First-principles data

formula, symmetry, case, theory, remark, result, measured
bare Cu(111) surface, -, "reaction [C4H10O3P]* + MoCl5 → Cl* + [C4H10O3P]MoCl4* at a full inhibitor layer of butylphosphonic acid (bound by BuPO3H2 → PC4H10O3* + ½ H2; 5.4 per nm²), less one molecule per cell,, 1.48 nm² cell", r²SCAN+rVV10, not checked against measurements; the reference layer relaxed to a lower form; the top may be a constrained point on the way into the layer, transition-state energy (relative to the separated reactants) -0.24 eV, -
CCHCHCH(C)O adsorbed on Ru(10-11), -, -, rev-vdW-DF2, -, shortest bond from adsorbate C to surface Ru 2.08 Å; shortest bond from adsorbate O to surface Ru 2.12 Å; longest C-C bond length within the adsorbate 1.54 Å; longest C-H bond length within the adsorbate 1.10 Å; C-O bond length within the adsorbate 1.50 Å, -
dissociative attachment process e + SO₂Br → Br⁻ + SO₂ in the gas phase, -, -, r²SCAN-D4//ωB97X-D3(BJ), not checked against measurements, thermochemical threshold energy at 0 K -2.86 eV, -
otherwise H-terminated Si(110), -, "reaction Si2H6(g) → SiH3* + SiH3* (dissociative adsorption) at two top atoms that surface each other across a trough (bare Si and bare Si), 1.25 nm² cell", r²SCAN+rVV10, not checked against measurements, adsorption energy before reaction (negative if bound) -0.27 eV; reaction energy (from the separated reactants to the product) -2.38 eV, -
a-InGaZnO₄, -, "In atom (bonded to 6 O; 3.76 Å from the defect) at interstitial H (charge +1; as a hydroxyl; nearest metals Ga at 2.4 Å, Zn at 2.4 Å, Zn at 2.5 Å, Zn at 2.8 Å and Ga at 2.9 Å)", r2SCAN, "not checked against measurements; a learned potential made the glass; without the cell's charged background, about 0.2 eV higher per unit of positive charge; with the core hole its sign may differ", initial-state In 1s binding-energy shift (relative to its element's mean in the defect-free film) -0.65 eV; initial-state In 1s binding-energy shift (relative to the same atom without the defect) 0.00 eV, -
α-cristobalite SiO₂(101) with a single-silanol density of 4.9 nm⁻², -, "band of the O-H stretch of weakly hydrogen-bonded OH bonded to Si (one mode per cell) at the reacting site before the step O-H* + Hf(NEtMe)4 → O-Hf(NEtMe)3* + HNEtMe, 1.6 nm² cell", r²SCAN+rVV10, -, mean length of the stretching bonds 0.968 Å; Cartesian force constant between the bond's two atoms (along the bond) 47.1 eV/Å²; hydrogen-bond length from H to O 2.30 Å, -
4H-SiC, P6₃mc, "Ag dopant on a Si site, on the 2b site with 4 C neighbours at a mean 1.89 Å, in the growth that favours it most, with chemical potentials relative to the elements of 0 eV for Ag and -0.59 eV for Si", r²SCAN with HSE06 band edges, not converged with the cell's size; an unsure finite-size correction; not checked against measurements, formation energy with Fermi level at valence band top (charge -3) 12.81 eV, -
otherwise H-terminated Ge(110), -, "reaction BH3(g) → BH2* + H* (dissociative adsorption) at two bonded surface atoms (bare Ge and bare Ge), 1.36 nm² cell", HSE06-D3(BJ)//r²SCAN+rVV10 with a CCSD(T) cluster correction, not checked against measurements, adsorption energy before reaction (negative if bound) -1.02 eV; reaction energy (from the separated reactants to the product) -1.39 eV, -
the reaction Al(N(CH3)2)(CH3)* → Al(CH3)* + N(CH3)2* on Mo(110), -, -, harmonic transition-state theory on RPBE//rev-vdW-DF2, -, "log10 of the forward rate constant in s⁻¹ (200 °C) 9.5; log10 of the forward rate constant in s⁻¹ (300 °C) 10.0; log10 of the forward rate constant in s⁻¹ (400 °C) 10.4; log10 of the backward rate constant in s⁻¹ (300 °C, per site at unit coverages) 7.7", -
a free-standing (210) film of 5 cation layers cut from brookite (Pbca) TiO2, -, "indexed on a 9.2 × 5.4 × 5.1 Å cell, bare", PBEsol on r²SCAN+rVV10 geometries, not checked against measurements; these methods wrongly put other TiO2 phases below rutile, energy relative to the bulk rutile (P42/mnm) phase 140.7 meV per cation; energy of the crystal that it was cut from relative to the bulk rutile (P42/mnm) phase -41.9 meV per cation, -
a-Ga-Zn-O (cation ratio Ga:Zn = 1:2), -, "O atom (bonded to 1 Ga and 3 Zn at 1.88 to 2.05 Å), defect-free, quenched sample 2", LAK on r²SCAN geometries, "such values missed their lab check; a learned potential made the glass; the sign means little, as η is near 1", quadrupole coupling C_Q of ¹⁷O 2.25 MHz, -
gaseous WCl5(NHMe), -, name: pentachloro(methylamido)tungsten, ωB97M-V//ωB97X-D3(BJ), -, N 2p share of the orbital emptied by vertical ionization 48 %; Cl 3p share of the orbital emptied by vertical ionization 32 %; W 5d share of the orbital emptied by vertical ionization 9 %; H 1s share of the orbital emptied by vertical ionization 7 %; root-mean-square radius of the orbital emptied by vertical ionization 2.0 Å, -
O vacancy near the interface of HfO₂/SiO₂ on Si(110), -, "1.6 Å into the amorphous SiO2 from interface 2, the first interface of SiO2 with HfO2, at a site bonded to 2 Si", r2SCAN, one site in one model; one charge is only metastable; not converged with the cell's size; the same calculation in HSE06 missed its lab check, transition level above valence band of Si (+2/0) -1.13 eV; transition level above valence band of Si (+1/0) -2.43 eV, -
gaseous GeCl3(OSiMe3)⁺, -, "doublet, cation of: trichloro(trimethylsiloxy)germane", ωB97X-D3(BJ), -, Hirshfeld charge on the Ge atom 0.52 e; least positive Hirshfeld charge on one Cl atom -0.07 e; most positive Hirshfeld charge on one Cl atom -0.04 e; Hirshfeld charge on the trimethylsiloxo ligand 0.64 e; Hirshfeld spin population on the Ge atom 0.00; Hirshfeld spin population on each Cl atom 0.00, -
"a-SiCN:H (39 at.% H, Si₃₆N₂₂C₂₈H₅₄)", -, "reaction Si-H + HF → Si-F + H2 of one molecule with one Si-H bond, mean over 3 typical bonds", PBE0-D3(BJ) on r²SCAN+rVV10 geometries, the same calculation in r2SCAN+rVV10 missed its lab check on reaction energies; the glass is a bond-switching model, "reaction energy (from the free gas and the empty glass, with the by-product removed to the gas, negative if favourable) -1.32 eV", -
a free-standing (0001) film of 10 cation layers cut from wurtzite (P63mc) AlN, -, "2×2 cell, with 1 × (N³⁻ added on the positive face and N³⁻ taken off on the negative face) per 33 Å² cell", r²SCAN+rVV10, not checked against measurements, change from the bulk in the spacing between cation layers 1 and 2 (counted from the polarization's positive face) -0.3 %; change from the bulk in the spacing between cation layers 2 and 3 (counted from the polarization's positive face) -0.1 %; change from the bulk in the spacing between cation layers 3 and 4 (counted from the polarization's positive face) -0.1 %; change from the bulk in the spacing between cation layers 4 and 5 (counted from the polarization's positive face) -0.1 %; change from the bulk in the spacing between cation layers 5 and 6 (counted from the polarization's positive face) -0.1 %; change from the bulk in the spacing between cation layers 6 and 7 (counted from the polarization's positive face) -0.1 %, -
amorphous In₂O₃ with one added Al atom, -, Fermi level at mid-gap, DD-PBE0 on r²SCAN geometries, not checked against measurements; a learned potential made the glass, most stable charge state 3 e, -
dissociative attachment process e + SeO₂F → O⁻ + SeOF in the gas phase, -, -, B2GP-PLYP-D3(BJ)//ωB97X-D3(BJ), not checked against measurements, thermochemical threshold energy at 0 K 1.01 eV, -
CsCl-type ScAl, -, -, RPBE, -, lattice constant a 3.411 Å, "a = 3.45 Å (CsCl type, 298 K)"
Si₃₂C₁₆O₄₈H₃₂ model of organosilicate glass (SiCOH) in which one bridge in four is CH₂, -, "one Xe atom, at one cell's bottleneck, in a ring of 8 Si, 1 C and 7 O atoms, centred 1.81 Å from the nearest atom of the undisturbed glass, closest contact Xe to H 2.71 Å", r²SCAN on r²SCAN+rVV10 geometries, not checked against measurements; the glass is a bond-switching model, "barrier to permeation (highest point of the easiest path through the glass, relative to the free gas) 1.52 eV; barrier to diffusion (highest point of the easiest path through the glass, relative to the lowest site) 1.58 eV", -
the gas-phase dissociation SiH2(SMe) → SiH2 + SMe, -, -, r²SCAN-D4//ωB97X-D3(BJ), not checked against measurements, bond dissociation energy at 0 K 3.01 eV, -
2H-MoS₂, P6₃/mmc, "H–N complex (Hᵢ–N(S)), 2H polytype, at the measured lattice, charge 0, C3v symmetry", PBEsol, -, bond length N-H (at the defect) 1.030 Å, -
amorphous GeS2, -, "reaction Ge-S + H2O → Ge-OH + H-S of one molecule with one Ge-S bond, at one 2.23 Å bond picked as typical, with the attacked Ge bonded to 4 S, and the leaving S to 2 Ge at an angle of 109° to the bond", rev-vdW-DF2 on r²SCAN+rVV10 geometries, "barely checked against measurements; a learned potential made the glass; probably about 0.2 eV too low, to judge by coupled cluster on molecules", transition-state energy (relative to the free gas and the empty glass) 0.77 eV, -
an adatom of Te on free-standing monolayer GaTe, -, -, r²SCAN+rVV10, not checked against measurements, formation energy when neutral (from solid Te) 1.36 eV; formation energy when neutral (Ga-rich) 2.08 eV; formation energy when neutral (Te-rich) 1.36 eV, -